DFT results

* Ca2Ir3Sn [R-3m, No. 166]: rMS-RPBEl E_f -0.36 eV/atom
* Sr3CuPtO6 [C2/c, No. 15]: HSE06 hybrid DFT theoretical bandgap energy 2.96 eV